Calculated properties

With r²SCAN, we obtain for a Cd_Al center (site 1 of 3) in monoclinic ordered Ga₀.₂₅Al₀.₇₅N in Pm (1-in-12 replacement) a ΔE_sub of 6.14 eV.
With PET-OMat-S (machine-learned potential), we obtain for an As_Ge center (site 1 of 3) in tetragonal Ge₅PbSi₄ in I4̄m2 (1-in-25 replacement) a ΔE_sub of 0.21 eV.
With SevenNet-l3i5+D3(BJ) (machine-learned potential), we obtain for an Al_Ga center in rhombohedral Co₃GaS₂Sn in R3̄m (1-in-4 replacement) a ΔE_sub of -0.44 eV.
Calculations on a Sb_Te center (site 4 of 4) in monoclinic Ge₄SSnTe₄ in Cm (1-in-12 replacement) with PBE (remark: doubtful: it includes the strain energy of another functional's geometry) yield a ΔE_sub of 0.72 eV.
With PBEsol, we obtain for H substituting for O in CsOs2O6 in I41/amd (1 in 24) a ΔE_sub of 2.32 eV.
Calculations on a Sr_Ac center in cubic Ac₂PbZn in Fm3̄m (1-in-16 replacement) with PBEsol yield a ΔE_sub of -0.10 eV.
With SevenNet-l3i5+D3(BJ) (machine-learned potential), we obtain for Sb substituting for Mo (next to 6 Se) in Mo2SSe3 in P3m1 (1 in 8) a ΔE_sub of 3.44 eV.
Calculations on a P_N center (site 2 of 4) in trigonal Mo₇N₈Ti in P3m1 (1-in-16 replacement) with PET-MAD-S 1.6 (machine-learned potential) yield a ΔE_sub of 1.85 eV.
With optB88-vdW, we obtain for a Pb_Al center (next to 2 Al, 4 Cu and 4 Ru) in tetragonal Al₃CuRu in I4mm (1-in-15 replacement) (remark: doubtful: it includes the strain energy of another functional's geometry) a ΔE_sub of 2.67 eV.
Calculations on a Cl_S center (next to 1 Nb and 2 W) in a sheet of NbS₆W₂ (1-in-30 replacement) with optB88-vdW (remark: doubtful: it includes the strain energy of another functional's geometry) yield a ΔE_sub of -0.23 eV.
With PET-OMat-S (machine-learned potential), we obtain for a Pb_Sb center in hexagonal Ge₂Sb₂Te₅ in P3̄m1 (1-in-8 replacement) (remark: doubtful: it includes the strain energy of another functional's geometry) a ΔE_sub of -0.55 eV.
With PBEsol, we obtain for Si substituting for Ge (site 1 of 2) in R8 Ge in R-3 (1 in 32) a ΔE_sub of 0.19 eV.
With PET-OMat-S (machine-learned potential), we obtain for a Zn_Li center in rhombohedral LiNaNb₂O₆ in R3 (1-in-4 replacement) a ΔE_sub of 2.07 eV.
Calculations on a Pb_Bi center in a sheet of BiSSbTe₂ (1-in-4 replacement) with MACE-MPA-0 (machine-learned potential) yield a ΔE_sub of 0.03 eV.
With PET-OMat-S (machine-learned potential), we obtain for Mo substituting for Cu in L10 NiCu in P4/mmm (1 in 16) a ΔE_sub of -0.37 eV.
With LDA, we obtain for a Si_Al center (site 2 of 3) in trigonal Al₃GaIn₂N₆ in P3m1 (1-in-9 replacement) (remark: doubtful: it includes the strain energy of another functional's geometry) a ΔE_sub of 1.60 eV.
With MACE-MPA-0 (machine-learned potential), we obtain for a Nb_Ti center (site 2 of 6) in monoclinic ordered Zr₀.₄Ti₀.₆ in Cm (1-in-18 replacement) a ΔE_sub of 0.12 eV.
Calculations on a Mo_Nb center in tetragonal F₆KNb in P4₂/mcm (1-in-4 replacement) with PBE yield a ΔE_sub of 4.03 eV.
With PET-OMAD-S (machine-learned potential), we obtain for an As_Ge center in monoclinic ordered Ge₀.₁₂₅Si₀.₈₇₅ in Pm (1-in-4 replacement) a ΔE_sub of 0.24 eV.
With PBEsol, we obtain for In substituting for Si in Ge5Si in P3m1 (1 in 4) a ΔE_sub of 0.68 eV.
With LDA, we obtain for a S_Sb center (next to 3 Ga and 1 In) in CuPt-ordered In₀.₅Ga₀.₅Sb in R3m (1-in-14 replacement) a ΔE_sub of 0.06 eV.
With PBEsol, we obtain for a Ta_Ti center in orthorhombic Al₂Ti in Cmmm (1-in-12 replacement) a ΔE_sub of 0.49 eV.
With r2SCAN+D3(BJ), we obtain for Ga substituting for Hg (site 1 of 4) in CdHg3Te4 in Pmm2 (1 in 12) (remark: doubtful) a ΔE_sub of 0.02 eV.
With LDA, we obtain for a Ga_Sc center in tetragonal InN₄Sc₂Y in I4/mmm (1-in-8 replacement) (remark: doubtful: it includes the strain energy of another functional's geometry) a ΔE_sub of 4.48 eV.
Calculations on a Br_S center in beta-NaS (1-in-16 replacement) with PBE yield a ΔE_sub of -0.48 eV.
Calculations on Ba substituting for Sr in tetragonal SrHfO3 in I4/mcm (1 in 8) with PET-OMat-S (machine-learned potential) yield a ΔE_sub of 0.25 eV.
With PBEsol, we obtain for a Pb_Al center in B2 AlNi (1-in-16 replacement) a ΔE_sub of 2.93 eV.
With PBEsol, we obtain for Sb substituting for W in WMoS2Se2 in P-6m2 (1 in 4) (remark: doubtful: it includes the strain energy of another functional's geometry) a ΔE_sub of 4.79 eV.
With PBEsol, we obtain for an In_Ga center (site 1 of 4) in orthorhombic AsGa₆Sb₅ in Pmm2 (1-in-12 replacement) a ΔE_sub of 0.21 eV.
Calculations on a P_C center in tetragonal B₅CLa in P4mm (1-in-4 replacement) with SevenNet-l3i5 (machine-learned potential) yield a ΔE_sub of -0.11 eV.
Calculations on Ta substituting for Nb in NbMoS4 in P-6m2 (under +3% of biaxial strain in the (0001) plane, 1 in 4) with PET-OMat-S (machine-learned potential) (remark: doubtful: it includes the strain energy of another functional's geometry) yield a ΔE_sub of -0.12 eV.
Calculations on a Se_P center in cubic BaPPt in P2₁3 (1-in-16 replacement) with SevenNet-l3i5 (machine-learned potential) yield a ΔE_sub of -0.27 eV.